Simulation summary

formula & case & functional & remark & result \\
\hline
niobium impurity at the CSL Σ5 (310)[001] symmetric tilt boundary in fcc copper & solute on the Cu site 1.6 Å away from the interface plane, boundary area of 0.81 nm² per solute atom & DFT-r2SCAN & this method missed its lab check & segregation energy ΔE_seg from a bulk Cu substitutional site (negative if bound) -0.44 eV \\
Fe at the coincidence boundary between Cu (111) and Ru (0001) & 0.72 nm² of interface per solute atom, supercell with 13:12 surface cells, rotation angle 16.1°, in-plane strains in Ru of -2.7% and -2.7% & DFT-PBEsol & not checked against measurements; an idealized interface, with no sites tried inside the Ru & segregation energy at the preferred site with respect to the substitutional position in bulk Cu (negative = exothermic) -0.44 eV \\